{"compound": "clean Cu(110)", "system": "ordered monolayer of the carboxylic acid C19H38O2 (R-COOH → RCOO* + ½ H2, R = octadecyl), 4.46 molecules/nm², 2 per cell", "method": "rev-vdW-DF2", "number of gauche dihedrals in the tail chains [per cell]": 0, "mean molecule–substrate bond count [per molecule]": 2, "average adsorbate–substrate bond length d(O–Cu) [Å]": 1.94}
{"compound": "clean Au(111)", "system": "ordered monolayer of the phosphonic acid C11H25O3P (R-PO(OH)2 → RPO3H* + ½ H2, R = undecyl), 3.92 molecules/nm², 2 per cell", "method": "rev-vdW-DF2", "remark": "without the herringbone reconstruction", "number of gauche dihedrals in the tail chains [per cell]": 0, "mean molecule–substrate bond count [per molecule]": 2, "average adsorbate–substrate bond length d(O–Au) [Å]": 2.30}
{"compound": "clean Ag(111)", "system": "ordered monolayer of the alcohol C8H18O (R-OH → RO* + ½ H2, R = octyl), 5.56 molecules/nm², 2 per cell", "method": "rev-vdW-DF2", "number of gauche dihedrals in the tail chains [per cell]": 0, "mean molecule–substrate bond count [per molecule]": 3, "average adsorbate–substrate bond length d(O–Ag) [Å]": 2.31}
{"compound": "bare tetragonal SrTiO3(001), SrO-ended", "system": "ordered monolayer of the phosphonic acid C8H19O3P (R-PO(OH)2 → RPO3H* + H*, R = octyl, H* on a surface anion), 2.2 molecules per nm², 2 per cell", "method": "rev-vdW-DF2", "remark": "protons moved, so the layer isn't quite the equation's product; includes a rearrangement of the surface", "number of gauche dihedrals in the tail chains [per cell]": 0, "mean molecule–substrate bond count [per molecule]": 5, "average adsorbate–substrate bond length d(O–Sr) [Å]": 2.61}
{"compound": "clean Ir(111)", "system": "ordered monolayer of the phosphonic acid C12H27O3P (R-PO(OH)2 → RPO3* + H2, R = dodecyl), 3.93 molecules/nm², 1 per cell", "method": "rev-vdW-DF2", "number of gauche dihedrals in the tail chains [per cell]": 0, "mean molecule–substrate bond count [per molecule]": 3, "average adsorbate–substrate bond length d(O–Ir) [Å]": 2.07}
{"compound": "clean Rh(111)", "system": "ordered monolayer of the phosphonic acid C12H24F3O3P (R-PO(OH)2 → RPO3H* + ½ H2, R = 12,12,12-trifluorododecyl), 4.02 molecules/nm², 1 per cell", "method": "rev-vdW-DF2", "number of gauche dihedrals in the tail chains [per cell]": 0, "mean molecule–substrate bond count [per molecule]": 2, "average adsorbate–substrate bond length d(O–Rh) [Å]": 2.13}
{"compound": "bare β-Ga2O3(010)", "system": "ordered monolayer of the sulfonic acid C12H26O3S (R-SO3H → RSO3* + H*, R = dodecyl, H* on a surface anion), 1.46 molecules per nm², 1 per cell", "method": "rev-vdW-DF2", "number of gauche dihedrals in the tail chains [per cell]": 0, "mean molecule–substrate bond count [per molecule]": 2, "average adsorbate–substrate bond length d(O–Ga) [Å]": 1.95}
{"compound": "pristine TiN(100)", "system": "ordered monolayer of the phosphonic acid C18H39O3P (R-PO(OH)2 → RPO3H* + ½ H2, R = octadecyl), 3.74 molecules/nm², 1 per cell", "method": "rev-vdW-DF2", "number of gauche dihedrals in the tail chains [per cell]": 0, "mean molecule–substrate bond count [per molecule]": 2, "average adsorbate–substrate bond length d(O–Ti) [Å]": 2.07}